DFT results

BaSr2(PO4)2 [R-3m]
functional: a calculation of effective masses (r²SCAN on HSE06's structure, without spin-orbit coupling)
holes' distance to the next band at their edge: 0.00 eV

ordered In0.5Al0.5P [P-4m2, No. 115]
functional: a calculation of effective masses (r²SCAN on HSE06's structure, without spin-orbit coupling)
holes' distance to the next band at their edge: 0.00 eV

alpha′-gallium sesquisulfide [Cc, No. 9]
functional: a calculation of effective masses (r²SCAN on HSE06's structure, without spin-orbit coupling)
holes' distance to the next band at their edge: 0.74 eV

ordered Cd0.25Zn0.75S [P-43m, No. 215]
functional: a calculation of effective masses (r²SCAN on HSE06's structure, without spin-orbit coupling)
holes' distance to the next band at their edge: 0.00 eV

Hf(CN2)2 (hafnium carbodiimide) [Pbcn, No. 60]
functional: a calculation of effective masses (r²SCAN on HSE06's structure, without spin-orbit coupling)
holes' distance to the next band at their edge: 0.31 eV

ordered Mg0.25Zn0.75Te [I-42m, No. 121]
functional: a calculation of effective masses (r²SCAN on HSE06's structure, without spin-orbit coupling)
holes' distance to the next band at their edge: 0.00 eV

Zr3GeO8 [I-42m]
functional: a calculation of effective masses (r²SCAN on HSE06's structure, without spin-orbit coupling)
holes' distance to the next band at their edge: 0.00 eV

gamma′-gallium(II) selenide [R-3m, No. 166]
functional: a calculation of effective masses (r²SCAN on HSE06+D3's structure, without spin-orbit coupling)
holes' distance to the next band at their edge: 1.48 eV